DFT results

cubic Ca1 F6 Mg1 Rb2 (space group Fm-3m, cubic)
functional: PBE
remark: doubtful: the cell and its end members may not have kept one structure
mixing energy relative to MgRbF3 and CaRbF3 in the Pm-3m structure: -10.45 meV/atom